First-principles data

DFT-r2SCAN run on Y₃Pt₅(101̄0) surface (#189) finished: electron work function = 3.83 eV
DFT-PBEsol run on tetragonal Mo5Si3 (I4/mcm), (110) surface finished: electron work function = 4.79 eV
DFT-r2SCAN run on HfCuSi(210) surface (#62) finished: electron work function = 4.33 eV
r2SCAN+rVV10 run on Y₅CuPb₃(0001) surface (#193) finished: electron work function = 2.83 eV
DFT-PBEsol run on CaPt₄Ga₂(100) surface (#136) finished: electron work function = 3.75 eV
DFT-r2SCAN run on NaTa₃N₅(043) surface (#63) finished: electron work function = 3.16 eV
DFT-r2SCAN run on Zr₂V₃Si₄(031) surface (#62) finished: electron work function = 4.43 eV
DFT-r2SCAN run on MgCoGa₂(001) surface (#63), ISPIN = 1 finished: electron work function = 4.29 eV
DFT-r2SCAN run on tetragonal Mn₂B(101) surface finished: electron work function = 4.07 eV
DFT-r2SCAN run on cubic CrN(100) surface finished: electron work function = 3.57 eV
DFT-r2SCAN run on Sc2SiS (Cmcm), (010) surface finished: electron work function = 3.25 eV
DFT-r2SCAN run on Nb₃W(110) surface (#225) finished: electron work function = 4.59 eV
DFT-r2SCAN run on PrIn₂Sn(101) surface (#123) finished: electron work function = 3.89 eV
DFT-r2SCAN run on Y₁₂Co₆Si(211) surface (#204) finished: electron work function = 3.04 eV
DFT-r2SCAN run on Ta₂Co₃Si(101̄0) surface (#194) finished: electron work function = 4.96 eV
DFT-r2SCAN run on Dy₃Ni₂B₂N₃(110) surface (#139), ISPIN = 1 finished: electron work function = 2.94 eV
DFT-PBEsol run on PrNiSi₂(110) surface (#63), ISPIN = 1 finished: electron work function = 3.01 eV
DFT-r2SCAN run on Nb₇Co₆ mu phase(011̄2) surface finished: electron work function = 4.37 eV
DFT-r2SCAN run on Ta₂CrRe(111) surface (#225), ISPIN = 1 finished: electron work function = 3.88 eV
DFT-r2SCAN run on A15 Ti₃Pd(210) surface finished: electron work function = 3.86 eV
DFT-r2SCAN run on Ta₂Ni₇(111̄) surface (#12), ISPIN = 1 finished: electron work function = 4.51 eV
DFT-r2SCAN run on ZrCoCu (Imma), (121) surface finished: electron work function = 3.96 eV
rev-vdW-DF2 run on Bi2SbTe3 (P-3m1), (0001) surface finished: electron work function = 4.80 eV
DFT-r2SCAN run on TiRhZn(0001) surface (#164) finished: electron work function = 4.56 eV
DFT-r2SCAN run on Ta2N (P42/mnm), (201) surface finished: electron work function = 3.65 eV
DFT-r2SCAN run on Ir₂Al₃(011̄1) surface (#164) finished: electron work function = 4.59 eV
r2SCAN+rVV10 run on Li2CdSb (Fm-3m), (311) surface finished: electron work function = 3.61 eV
DFT-r2SCAN run on MgAg₂Cd₂(001) surface (#12) finished: electron work function = 4.07 eV
r2SCAN+rVV10 run on RhSnS (P21/c), (001) surface finished: electron work function = 4.82 eV
DFT-r2SCAN run on NaCl-type VH(211) surface finished: electron work function = 3.91 eV
r2SCAN+rVV10 run on Mn5Si3-type Zr5Si3 (P63/mcm), (10-12) surface finished: electron work function = 3.88 eV
DFT-r2SCAN run on HfVAs (Pnma), (001) surface finished: electron work function = 3.92 eV